DFT results

Formula, Space group, System, Theory, Result, experimental value
Na2TiMoO6, R3, "biaxial ε_∥ = +3%, (0001) plane", LDA, total energy per atom referenced to zero strain 16.55 meV/atom; avg. in-plane stress (+ = tension) 7.651 GPa, -
hexagonal dilithium peroxide, P63/mmc, +1.6% uniaxial strain parallel to [11-20], PBE, total energy per atom referenced to zero strain 0.727 meV/atom; uniaxial stress (tension positive) 2.188 GPa, -
In2Ga2NSb3, R3m, -, MACE-MPA-0 (machine-learned potential), Hill shear modulus 18.53 GPa; polycrystalline Young's modulus (Hill) 49.48 GPa; single-crystal elastic constant C11 76.01 GPa; single-crystal elastic constant C12 34.84 GPa; single-crystal elastic constant C13 33.49 GPa; single-crystal elastic constant C33 98.28 GPa, -
Co2Pt2PdNi, C2/m, -, LDA, "near-Fermi-level density of states (DOS, window half-width ≈ 0.2 eV) 1.162 states/eV per atom; DOS spin polarization near E_F -55.45 %; maximum site-projected spin moment 1.880 μ_B", -
TaN (tantalum(III) nitride), P-62m, "biaxial ε_∥ = -3%, (0001) plane", r2SCAN, calculated band-gap energy 0.00 eV, "unstrained TaN (ε, hexagonal, P-62m): band gap = 0 eV (a metal, no gap)"
Ti2NbTa2C5, R3m, "biaxial ε_∥ = +1%, (10-10) plane", PBE, a 3.129 Å; unit-cell parameter c 38.65 Å; crystal density 9.212 g/cm3; mean NN distance 2.208 Å; shortest Ti–neighbor distance in the first coordination shell 2.182 Å; distance from titanium to the furthest atom in its first coordination sphere 2.229 Å, -
CoNiCu2, P3m1, "biaxial ε_∥ = -1.6%, (0001) plane", PET-OMat-S (machine-learned potential), atomic volume 11.0 Å³/atom, -
BaCaHf2O6, I-42m, -, PBE, m_e* 0.90 mₑ, -